Simulation summary

PBEsol run on InZnAuSc (#216) finished: lowest optical phonon at the zone centre (negative if imaginary) = 100.0 cm⁻¹
r2SCAN run on NbHfCS (#187) finished: lowest optical phonon at the zone centre (negative if imaginary) = 82.71 cm⁻¹
SevenNet-0 (machine-learned potential) run on RuCuO4 (P21/c) finished: lowest optical phonon at the zone centre (negative if imaginary) = 82.79 cm⁻¹
SevenNet-0 (machine-learned potential) run on SrAuP (P213) finished: lowest optical phonon at the zone centre (negative if imaginary) = 34.70 cm⁻¹
PBEsol run on Fr5Br2I3 (#12) finished: lowest optical phonon at the zone centre (negative if imaginary) = 22.02 cm⁻¹
PBEsol run on Ga6LaCa2 (#191) finished: lowest optical phonon at the zone centre (negative if imaginary) = 45.02 cm⁻¹
PET-OMat-S (machine-learned potential) run on Pt3CaP (#107) finished: lowest optical phonon at the zone centre (negative if imaginary) = 83.54 cm⁻¹
CHGNet 0.3.0 (machine-learned potential) run on ZnNiY2O6 (#148) finished: lowest optical phonon at the zone centre (negative if imaginary) = 129.3 cm⁻¹
PBEsol run on Mg5Pt6Al (Immm) finished: lowest optical phonon at the zone centre (negative if imaginary) = 82.04 cm⁻¹
PET-OMat-S (machine-learned potential) run on CrZrCN (R3m) (remark: not the ground state) finished: lowest optical phonon at the zone centre (negative if imaginary) = 150.2 cm⁻¹
PBEsol run on SnCa2Te3 (#71) finished: lowest optical phonon at the zone centre (negative if imaginary) = 51.38 cm⁻¹
PET-OMat-S (machine-learned potential) run on In2MgSr3 (#123) (remark: doubtful: it relaxed to a cell whose proportions differ from the given one's by over 8%) finished: lowest optical phonon at the zone centre (negative if imaginary) = 51.10 cm⁻¹
MACE-MPA-0 (machine-learned potential) run on BaIr2GaSn (P4/nmm) finished: lowest optical phonon at the zone centre (negative if imaginary) = 51.44 cm⁻¹
MACE-MPA-0 (machine-learned potential) run on Zn2Rh2Sr (#139) finished: lowest optical phonon at the zone centre (negative if imaginary) = 60.67 cm⁻¹
SevenNet-l3i5+D3(BJ) (machine-learned potential) run on Nb2CSTe (#156) finished: lowest optical phonon at the zone centre (negative if imaginary) = 60.18 cm⁻¹
PET-MAD-S 1.6 (machine-learned potential) run on MoV10 (#12) finished: lowest optical phonon at the zone centre (negative if imaginary) = 157.3 cm⁻¹
PBEsol run on Zn3Ti2Hf (#123) finished: lowest optical phonon at the zone centre (negative if imaginary) = 100.0 cm⁻¹
MACE-MPA-0 (machine-learned potential) run on AgBaI3 (#12) finished: lowest optical phonon at the zone centre (negative if imaginary) = 16.35 cm⁻¹
PET-OMAD-S (machine-learned potential) run on AlInTe2 (#160) finished: lowest optical phonon at the zone centre (negative if imaginary) = 59.21 cm⁻¹
PET-OMat-S (machine-learned potential) run on Ni4Pt5Fe4 (#87) finished: lowest optical phonon at the zone centre (negative if imaginary) = 85.19 cm⁻¹
PBEsol run on Bi3ScSe6 (#11) finished: lowest optical phonon at the zone centre (negative if imaginary) = 17.37 cm⁻¹
PET-MAD-S 1.6 (machine-learned potential) run on InRbPo (#63) finished: lowest optical phonon at the zone centre (negative if imaginary) = 31.01 cm⁻¹
PET-MAD-S 1.6 (machine-learned potential) run on Al2Pd5 (#15) finished: lowest optical phonon at the zone centre (negative if imaginary) = 54.26 cm⁻¹
EAM (force field) run on Pt3Co4 (#139) finished: lowest optical phonon at the zone centre (negative if imaginary) = 57.52 cm⁻¹